Simulation summary

formula; space group; theory; σ_abs/V for a small spherical nanoparticle in water at λ = 400–700 nm [μm²/μm³]; σ_abs/V for a small spherical nanoparticle in water at λ = 700–1350 nm [μm²/μm³]
CeZrTaN3; P21/m; r²SCAN; 19; 6.5
RhAu₂In₂Bi₂; #12; r²SCAN; 13; 3.7
Sr3LaZn4; P4/mmm; r²SCAN; 31; 6.5
Y₃Mg₃PtAl₂; #189; r²SCAN; 24; 5.5
Sr₂MgCu₂; #71; r²SCAN; 36; 5.0
V₅W₂Mo₄; #12; r²SCAN; 10; 4.0
CaAg₄Ga; #216; r²SCAN; 22; 4.4
Sr₂Mg₃Ga₂; #12; r²SCAN; 22; 4.9
CaYNi₄In₂; #25; r²SCAN; 20; 5.8
SrRhCu; Imma; r²SCAN; 20; 4.5
Ca₂MgPd₃Ge₄; #115; r²SCAN; 34; 4.6
Mg₄Rh₅Sn; #123; r²SCAN; 24; 6.5
AgZn₂; #63; r²SCAN; 13; 2.5
BaIn₂Sn₆; #71; r²SCAN; 10; 3.6
CoAl₆; #63; r²SCAN; 8.4; 2.6
Sc₈Ge₃Te₄S; #166; r²SCAN; 15; 5.2
Sr₂Ag₃Zn; #69; r²SCAN; 27; 8.7
CdBiSb; C2; r²SCAN+rVV10; 9.4; 2.4
Ti3Ta3N; Fd-3m; r²SCAN; 12; 4.1
TiNbRu₂; #123; r²SCAN; 7.0; 4.1
Sr₂Rh₃PtAs₄; #115; r²SCAN; 28; 7.0
τ-phase Tm₂Ni₂₁B₆; -; r²SCAN; 18; 4.7
Ca₂Ni₆P₅; #139; r²SCAN; 20; 9.4
Sr₂Ir₃As₄; #69; r²SCAN; 8.6; 3.2
Ca₂Pd₃Ge₄Si; #115; r²SCAN; 19; 6.6
CuAuGa₂Te₄; #121; r²SCAN+rVV10; 6.9; 3.6
La2InTe; Pmmm; r²SCAN+rVV10; 23; 11
Ba₂AgBi₃; #25; r²SCAN+rVV10; 14; 5.8
Y₂ZrN₃; #139; r²SCAN; 8.3; 35
Ir₂GaAl; #225; r²SCAN; 14; 6.2
Sc₂HfGa₆; #191; r²SCAN; 11; 5.0
Zr₃Co₂Au₃; #189; r²SCAN; 13; 4.3